| Compound | Space group | Method | Frequency of the lowest Γ-point optical mode (negative values denote imaginary frequencies) [cm⁻¹] |
|---|---|---|---|
| In4P2AsSb | P-42m | DFT (LDA) | 47.91 |